DFT results

Within r²SCAN, Ru3RhB6 in P3m1 is found to have a magnetic moment of 0.0 μ_B/atom. Within r²SCAN, LiGa2Al in #123 is found to have a magnetic moment of 0.0 μ_B/atom. Hg3O2Cl2 in #199 was studied in r²SCAN, where its magnetic moment equals 0.0 μ_B/atom. Within r²SCAN, SrOs4As12 skutterudite is found to have a magnetic moment of 0.0 μ_B/atom. K3TaSe4 in #217 was studied in r²SCAN, where its magnetic moment equals 0.0 μ_B/atom. LaGeSbO6 in #149 was studied in HSE, where its magnetic moment equals 0.0 μ_B/atom. SrLaNb2O6 in #225 was studied in r²SCAN, where its magnetic moment equals 0.0 μ_B/atom. YCu4In in #216 was studied in r²SCAN, where its magnetic moment equals 0.0 μ_B/atom.